DFT results

Crystal & Space group & Theory & Heat of formation [eV atom⁻¹] \\
\hline
MgMo2Si2 & P4/mbm & r²SCAN & -0.3 \\